First-principles data

Within r²SCAN, rhombohedral CaTi5Ag (space group #160) is found to have a formation energy from the elements of 0.19 eV per atom.
Within r²SCAN+U, monoclinic Ba2MnO3 (space group #15) is found to have a formation energy from the elements of -2.60 eV per atom.
tetragonal Fe4CoPd3Al8 (space group #139) was studied in r²SCAN+rVV10, where its formation energy from the elements equals -0.50 eV per atom.
tetragonal SrMo2O6 (space group #83) was studied in r²SCAN, where its formation energy from the elements equals -2.45 eV per atom.
Within r²SCAN, rhombohedral Fe2Co3 (space group #166) is found to have a formation energy from the elements of -0.15 eV per atom.
Within r²SCAN, orthorhombic BaZn2MoN4 (space group #31) is found to have a formation energy from the elements of -0.55 eV per atom.
Within r²SCANh, CaCu2O3 (space group C2/c) is found to have a formation energy from the elements of -1.58 eV per atom.
Within r²SCAN, trigonal PdAg2 (space group #164) is found to have a formation energy from the elements of -0.06 eV per atom.